compound  symmetry  system  functional  remark  result
Ga-Zn-O in the amorphous phase (Ga:Zn at. ratio 2:1)  -  Ga atom (with a share of the trapped electrons; neighbours O at 1.86, 1.88 and 2.03 Å; nearest metal Ga at 2.72 Å; 1.51 Å from the defect) at an O vacancy (charge 0; the missing O was bonded to 2 Ga and 1 Zn; nearest metals Ga at 1.5 Å, Ga at 1.7 Å, Zn at 2.6 Å, Zn at 3.2 Å and Ga at 3.6 Å)  HSE06 ΔSCF on r2SCAN geometries  not checked against measurements; a learned potential made the glass  Ga 2p XPS binding energy shift vs. the mean over Ga atoms in the defect-free film -0.15 eV
rutile titanium dioxide  -  Pd_Ti defect, net magnetization 1 μB (q = +1), 0 μB (q = 0)  HISS  the same atoms are lower as another defect; depends on the cell's size; from an extrapolated curve; such barriers missed their lab check, and real ones can be far lower  ΔEb for e⁻ capture (Marcus), initial charge state +1 0.94 eV
GaN(0001) with a 3:1 OH:H₂O termination of the top-layer Ga atoms  -  reaction O-H* + InMe3 → O-InMe2* + CH4 (first ligand exchange), A = 1.05 nm² per surface cell  r2SCAN+rVV10  not checked against measurements; other bonds change too; the polar slab has an unscreened field  adsorption energy before reaction (negative if bound) -0.97 eV; energy of reaction between isolated reactants and isolated products -2.17 eV; reaction energy from separated reactants to adsorbed products, before desorption -2.38 eV; energy of desorption of the gaseous product 0.21 eV
bare 4H-SiC(11-20)  -  surface Si atom (bonded to 3 C, and to N of the adsorbate; level with the adsorbate-free surface's top heavy atom) beside intact adsorbed SiMe3(NMe2), coverage 0.93 per nm²  HSE06 ΔSCF on r2SCAN+rVV10 geometries  its lab check passed, but had no case like this; at best metastable, as a reacted form is lower  EB(Si 2p3/2) (adsorbate-free surface E_vac = 0, calibrated to one experimental line) 105.83 eV; Si 2p3/2 relative binding energy (substrate line set to zero) 0.27 eV
vacuum-separated Hf₀.₅Zr₀.₅O₂ (100) slab containing 6 cation planes and constructed from the nonpolar orthorhombic structure (space group Pbcn)  -  indexed with a = 4.9 Å, b = 5.7 Å, c = 5.2 Å, Hf and Zr on alternating planes, each surface with 1 × (2 F in place of one O) per 30 Å²  HSE06 on r2SCAN+rVV10 geometries  not checked against measurements; the k-mesh can miss a band edge  ionization energy averaged over both surfaces 9.40 eV; mean electron affinity of the two faces 3.23 eV; calculated bandgap energy (counting any surface states) 6.17 eV
interstitial-type O defect near the boundary of non-crystalline HfO₂ on non-crystalline In₂O₃  -  1.7 Å into the amorphous HfO2 from interface 2, bonded to 2 In + 1 O at charge +2, bonded to 2 Hf + 1 In at charge -2, Fermi level at the VBM of amorphous In2O3, against O2 molecules  HISS  one site in one model; its depth differs with its charge; not checked against measurements  E_form(q = +1) -1.12 eV
diamond-cubic Ge  Fd-3m  P on Ge's site next to Sn on Ge's site, at the measured lattice, charge +1, C3v symmetry  GGA-PBEsol  -  average distance between the defect P and its 3 neighbouring Ge atoms in a supercell of 64 lattice sites sampled at a single k-point 2.405 angstrom
CHOH* on CH₂CHCH₂-precovered Ir(111), 2.9 CH₂CHCH₂ nm⁻²  -  in-plane cell area 1.03 nm²  rev-vdW-DF2  -  net QTAIM charge on the adsorbate 0.03 e; work function shift upon adsorption 0.22 eV; largest harmonic frequency of the adsorbed species 3074 cm-1
Rh_2 supported on α-cristobalite SiO₂(101) at a surface NH₂ coverage of 4.9 nm⁻²  -  lowest in energy among the heaped or upright isomers  r2SCAN+rVV10  the surface is metastable, as it has a lower form  smallest Rh-Rh separation within the cluster 2.31 angstrom; shortest bond length to surface N 2.09 angstrom; cluster net charge from Bader analysis -0.13 e; net spin magnetisation of the cluster by Hirshfeld partitioning 2.0 μB; cluster adhesion energy referenced to the unrelaxed gas-phase cluster in its supported shape (positive means bound) 2.33 eV
Al(N(CH3)2)3 adsorbed on Al/Cu-terminated θ-CuAl2(101)  -  -  rev-vdW-DF2  -  zero-point energy change on adsorption (ΔZPE) 0.04 eV; net QTAIM charge on the adsorbate -0.33 e; ΔΦ upon adsorption (1 adsorbate per 1.88 nm²) -0.64 eV; largest harmonic frequency of the adsorbed species 3032 cm-1
β-gallium(III) oxide  -  Mn_Ga defect, octahedral Ga site, charge state +1, 3 unpaired electrons, no free-carrier scattering, 1×10²⁰ cm⁻³, 300 K, RTA  r2SCAN + T-matrix and Boltzmann transport  this method missed its lab check on dopants that give free carriers; the defect's scattering is probably a little low; leaves out scattering by the defect's spin or reorientation  frequency below which phonons carry 50% of the heat 2.2 THz; phonon mean free path ℓ at which the normalised accumulated κ is 50% 84 nm
o-hafnia  #29  (Al_Hf + F_O) complex, charge -1, spin 1/2, on the O site with 3 Hf at a mean 2.10 Å, about C1 symmetry, nucleus: Hf with 6 O at 2.05 to 2.38 Å and 1 F at 2.47 Å, with the most spin  DD-PBE0 on HSE06 geometries  this charge is never the stable one; the electron may be partly the host's own  spin density integrated over the atom's Voronoi cell 0.264 electrons